Simulation summary

compound  symmetry  functional  average volume per atom [Å³/atom]
KBrF  I4/mmm  TM  23.1